Computed values

Compound	Symmetry	System	Functional	Remark	Result
unsupported (001) nanosheet comprising 6 cationic layers of antipolar Pbca-ZrO2	-	indexed in a 10.1 × 5.3 × 5.1 Å basis, double-sided H2O adsorption, 2 per side per 53 Å² cell	r²SCAN+rVV10	not checked against measurements	tensile (+) or compressive (−) surface stress along the cell's 5.26 Å axis 0.51 N/m; surface stress perpendicular to the 5.26 Å cell edge (tensile positive) 0.72 N/m; surface shear stress magnitude along the 5.26 Å cell vector 0.00 N/m
gas-phase reaction Zn(C2H5)I → ZnHI + C2H4	-	-	r²SCAN+rVV10//PBE0-D3(BJ)	not checked against measurements	ΔH_rxn at 298 K 115.9 kJ mol⁻¹
filled β-Mn-type Mo3Re2C	-	at the r2SCAN equilibrium geometry	r2SCAN meta-GGA	-	product of bulk resistivity and electron mean free path, ρ₀λ, for constant mean free path 19.2 ×10⁻¹⁶ Ω m²
non-crystalline Ga2O3	-	Ga atom (with a share of the trapped electrons; neighbours O at 1.84, 1.94 and 1.95 Å; nearest metal Ga at 2.49 Å; 1.6 Å from the defect) at an O vacancy (charge 0; the missing O was bonded to 3 Ga; nearest metals Ga at 1.6 Å, Ga at 1.6 Å, Ga at 1.9 Å, Ga at 3.4 Å and Ga at 3.5 Å)	LAK ΔSCF on r²SCAN geometries	not checked against measurements; a learned potential made the glass	ΔBE(Ga 2p) relative to the Ga mean in the defect-free film 0.12 eV
Ru(0001) slab with H adatoms in threefold fcc sites at full monolayer coverage	-	Si atom (in C6H19N2Si, which has no bond to the surface; bonded to 2 N and 2 C) of reacted SiMe2(NMe2)2 (turned into C6H19N2Si (with H from the slab, with no bond to the surface)), 0.99 nm⁻² coverage	r²SCAN on r²SCAN+rVV10 geometries	other products may be lower	ground-state q_Bader(Si) 2.90 e
CCHCHO(ads) → CHCHC(ads) + O(ads) on the Ir(111) surface	-	-	optB88-vdW//rev-vdW-DF2	not checked against measurements	reaction energy at infinite separation of the adsorbed species 0.34 eV
hcp Ru(0001) / HfAl(001) (CrB type) junction	-	bottom-up layer order, 8:3 surface-cell ratio, up to 2% applied strain, close-packed rows parallel	r2SCAN meta-GGA	this method missed its lab check; an idealized interface; it has moments that may be an artifact	work of adhesion between the lower Ru and the upper HfAl 4.27 J/m^2
Si	-	substitutional Pt next to the O interstitial, charge +1, spin 1/2, about Cs symmetry, nucleus: Pt with 4 Si at 2.33 to 2.37 Å, part of the defect and with the most spin	HSE06 hybrid DFT	transition-metal guests' couplings missed their lab check; probably depends on the cell's size; much of the isotropic part may be the PAW potential's error; the orbital term is left out, and may be large	A_iso(¹⁹⁵Pt) -357 MHz
gallium zinc oxide (amorphous, 1 Ga per 1 Zn)	-	Zn atom (bonded to 4 O; 1.83 Å from the defect) at an O vacancy (charge 0; the missing O was bonded to 1 Ga and 3 Zn; nearest metals Ga at 1.6 Å, Zn at 1.8 Å, Zn at 2.5 Å, Zn at 2.7 Å and Ga at 3.6 Å)	r2SCAN meta-GGA	not checked against measurements; a learned potential made the glass; with the core hole its sign may differ	initial-state chemical shift of the Zn 1s binding energy from its mean in the defect-free film 0.00 eV; initial-state Zn 1s core-level binding energy shift relative to the same atom in the defect-free structure 0.17 eV
reaction Ru(C2H4)(CO)(g) + e⁻ → Ru(C2H4)(g) + CO⁺(g) + 2e⁻	-	-	r²SCAN-D4//ωB97X-D3(BJ)	not checked against measurements; a ground state's spin is unsure	thermochemical threshold at 0 K 16.15 eV
4H-SiC	-	Y atom occupying a C lattice site, 4H structure, yttrium shifted off the quasicubic carbon site to an interstitial-like position next to the vacancy, 1×10²⁰ defects per cm³ in the +3 charge state, ignoring scattering by free carriers	HSE06 (partly with r²SCAN force constants) + T-matrix and Boltzmann transport	the same calculation in r2SCAN missed its lab check on dopants that give free carriers; the defect's scattering is probably a little low; from a small supercell, whose images affect the defect strongly	phonon thermal conductivity normal to the c-axis at 300 K 133 W/(m·K); lattice thermal conductivity along the c axis at 300 K 128 W/(m·K)
gas-phase reaction HfCl3(NH3)⁻ → HfCl2(NH3) + Cl⁻	-	-	ωB97M-V//ωB97X-D3(BJ)	not checked against measurements; spin-contaminated	D(0 K) 2.67 eV
the reaction SiCl3N(CH3)2* → SiCl2N(CH3)2* + Cl* on Si-terminated TaSi2(10-12)	-	-	RPBE//rev-vdW-DF2	not checked against measurements	reaction energy at infinite separation of the adsorbed species -1.01 eV
process HF + GeH2F(GeH3) → GeH2F2 + GeH4 in the aqueous phase	-	undissociated solutes at 1 mol L⁻¹ in pure water, no explicit solvent molecules	LC-ωPBE-D3(BJ)/SMD//B3LYP-D4	checked against only a few measurements; the continuum hydrates HF too weakly	ΔrG(25 °C) -36.9 kJ mol⁻¹
an O vacancy near the interface of Al2O3 on Ge(001)	-	1.4 Å into the amorphous Al2O3 from interface 1, the upper (001) face of Ge against Al2O3, at a site bonded to 1 Al + 1 Ge, Fermi level at the VBM of Ge, against O2 molecules	HISS	one site in one model; includes a wider rearrangement of the stack; not checked against measurements	defect formation energy in charge state 0 2.47 eV
gas-phase dissociation BuPO3H2⁻ → CH2CH2P(O)(OH)2⁻ (rearranged) + C2H5	-	parent molecule: butylphosphonic acid	ωB97M-V//ωB97X-D3(BJ)	not checked against measurements; more diffuse functions might bind the anion more; the ion is at best metastable	D(0 K) -0.08 eV
glassy SiO_x at x = 1.75 (Si40O70 structural model)	-	one Ar atom, most favorable site in one cell, center to nearest glass atom 3.44 Å before insertion, shortest contact after insertion 3.44 Å for Ar–O	r²SCAN+rVV10	not checked against measurements; the glass is a bond-switching model	E(host + dissolved gas) − E(host) − E(free gas) -0.28 eV; ZPE correction to the solution energy 0.01 eV
BaCuBi	P63/mmc	r2SCAN structure	DFT (PBEsol)	without dispersion, so weakly bound layers or chains may lie too far apart; its Fermi surface is small, so slight doping could change this greatly; it has a gap, or nearly one, in some functional, so may be no metal	G/A (ballistic) across (0001) 0.0190 ×10¹⁵ S/m²; G/A (ballistic) across (10-10) 0.0318 ×10¹⁵ S/m²; G/A (ballistic) across (11-20) 0.0322 ×10¹⁵ S/m²; G/A (ballistic) across (10-11) 0.0304 ×10¹⁵ S/m²
a-HfO2 slab with 6.7 surface OH per nm²	-	reaction [C4H9S]* + Hf(NEtMe)4 → NEtMe* + [C4H9S]Hf(NEtMe)3 (Hf(NEtMe)4 = tetrakis(ethylmethylamido)hafnium) at a full inhibitor layer of butanethiol (bound by BuSH + OH* → C4H9S* + H2O; 3.3 per nm²), less one molecule per cell,, supercell area 1.19 nm², p_gas = 10 Pa	transition-state theory on optB88-vdW//r²SCAN+rVV10	not checked against measurements; an unconfirmed saddle; one patch of a glass that a learned potential made; with estimated vibrations	log10 of the surface reaction rate constant relative to the adsorbed state, k in s⁻¹, T = 250 °C -3.7
isolated neutral P–Ga atom pair	-	lowest-energy state found, with respect to the isolated atoms	scalar-relativistic CCSD(T)	not checked against measurements	interaction energy at a separation of 0.2 Å 8831.1 eV; interaction energy at a separation of 0.25 Å 5521.5 eV; interaction energy at a separation of 0.3 Å 3592.0 eV; interaction energy at a separation of 0.35 Å 2414.8 eV; interaction energy at a separation of 0.4 Å 1687.4 eV; interaction energy at a separation of 0.45 Å 1223.3 eV
cubic Ga1 Sb1	F-43m	germanium on a gallium site at an antiphase domain boundary lying on (110), in the q = +1 charge state	r²SCAN (VASP)	-	net atomic charge of Ge from Bader analysis, site nearest the fault plane 0.0 e; distance from Ge on the site closest to the fault plane to its nearest Ga neighbor 2.495 Å; Ge off-site displacement (site nearest the fault plane) 0.00 Å; Bader charge of Ge far from the fault 0.0 e; d_min(Ge–Sb) far from the fault 2.676 Å; off-center displacement of Ge far from the fault 0.01 Å
α-quartz SiO2	P3221	C on O's site next to Ge on Si's site, charge 0, spin 1, about C1 symmetry, nucleus: O with 1 Si at 1.60 Å and 1 Ge at 1.74 Å, 2.93 Å from the atom with the most spin	r²SCAN on HSE06 geometries	-	quadrupolar coupling constant χ of oxygen-17 -5.90 MHz; Voronoi atomic spin population ρ 0.017 electrons
bare C54-phase TiSi2(001)	-	HfCl4 adsorbed on a full inhibitor layer of (dimethylamino)trimethylsilane (bound by SiMe3(NMe2) → SiC3H9* + C2H6N*; 1.3 per nm²), 1.57 nm² of surface per supercell	transition-state theory on rev-vdW-DF2//r²SCAN+rVV10	not checked against measurements; it binds more strongly between the inhibitors; the slab has a lower form; with estimated vibrations	log10[k_des,mol (s⁻¹)] at 150 °C 12.3
electron-impact ion-pair formation from gas-phase BH2(CF3) giving BH(CF3)⁺ and H⁻	-	-	r²SCAN-D4//ωB97X-D3(BJ)	not checked against measurements	thermochemical threshold at 0 K 12.70 eV
amorphous GeS2	-	reaction Ge-S + H2O → Ge-OH + H-S of one molecule with one Ge-S bond, at one 2.23 Å bond picked as typical, with the attacked Ge bonded to 4 S, and the leaving S to 2 Ge at an angle of 109° to the bond	r²SCAN on r²SCAN+rVV10 geometries	barely checked against measurements; a learned potential made the glass; probably about 0.2 eV too low, to judge by coupled cluster on molecules	transition state energy ETS (referenced to the free gas and pristine glass) 0.95 eV
wurtzite AlN with Mg on an Al site and O on an N site, paired, at the 180° domain wall on (11-20)	-	inversion boundary with armchair geometry, one defect of charge 0 per 107 Å² of boundary, on sites (0.333, 0.667, 0) and (0.333, 0.667, -0.5) of the nonpolar prototype cell	r²SCAN+rVV10	-	d_min(O) in the preferred domain 1.90 Å; Bader partial charge of the oxygen atom in its preferred domain -1.79 e
amorphous InGaZnO4 of low density (4.75 g/cm³)	-	O atom (bonded to 2 In and 1 Ga; 2.50 Å from the defect) at interstitial H (charge -1; as H on metal; nearest metals Ga at 1.7 Å, In at 2.0 Å, In at 2.4 Å, In at 3.2 Å and Ga at 3.4 Å)	r2SCAN meta-GGA	not checked against measurements; a learned potential made the glass; usually not the lowest form at this charge; without the cell's charged background, about 0.2 eV higher per unit of positive charge; with the core hole its sign may differ	initial-state chemical shift of the O 1s binding energy from its mean in the defect-free film -0.30 eV; initial-state O 1s core-level binding energy shift relative to the same atom in the defect-free structure -0.46 eV
GaN(10-10) clean surface	-	reaction AlCl3(g) → AlCl2* + Cl* (dissociative adsorption; AlCl2 goes to the N atom and Cl to the Ga atom) at two top atoms that surface each other across a trough (bare Ga and bare N), slab model with a 1.32 nm² lateral cell	r²SCAN+rVV10	-	d_Al-N (new bond, final state) 1.93 Å; d_Cl-Ga (new bond, final state) 2.55 Å
cubic Nb	Im-3m	Mn substituting for Nb at the unstable stacking fault for 1/2[1-11] slip on (110)	r2SCAN meta-GGA	-	m_Mn at the fault-plane nearest site 3.35 Bohr magnetons; magnetic moment of the manganese atom at a site remote from the fault plane 3.36 Bohr magnetons
borophosphosilicate glass (BPSG) with 3 B and 2 P atoms per 14 Si atoms (Si28B6P4O75 cell)	-	one triplet O2 molecule, lowest-energy solute site in one amorphous cell, centred 3.11 Å from the nearest atom of the solute-free host, minimum solute–host separation r(O–O) = 3.05 Å	r²SCAN+rVV10	not checked against measurements; the glass is a bond-switching model; the search can miss sites where the gas takes an electron or reacts	E(host + dissolved gas) − E(host) − E(free gas) -0.29 eV; ZPE correction to the solution energy 0.02 eV
β-PtI2	-	-	r²SCAN+rVV10//rev-vdW-DF2	not checked against measurements	ΔHf(298 K) from Pt(s) and I2(g, 1 bar), harmonic approximation -0.426 eV per atom
amorphous In-Ga-Zn oxide (In:Ga:Zn = 2:1:3)	-	Zn atom (neighbours O at 1.89, 1.96 and 1.98 Å; nearest metal In at 2.77 Å; 1.91 Å from the defect) with the most spin in its sphere at an O vacancy (charge +1; the missing O was bonded to 3 In and 1 Zn; nearest metals Zn at 1.9 Å, In at 2.1 Å, In at 2.6 Å, In at 2.6 Å and In at 3.2 Å)	HSE06 on r²SCAN geometries	a learned potential made the glass; it may ionize in a larger cell; this form is never the stable one in HSE06	s-orbital spin population in the atom's PAW sphere 0.067 electrons; l = 1 projected spin population in the atom's PAW augmentation sphere 0.063 electrons; d spin density integrated over the atom's PAW sphere 0.006 electrons